We ran r2SCAN meta-GGA on a (1 1 2)-oriented surface of lanthanum zinc aluminum germanide (LaZn2AlGe) in P4/nmm, tetragonal (ZnGe-terminated, with La2Zn2Al2 beneath) and found that its surface energy σ is 0.95 J m⁻².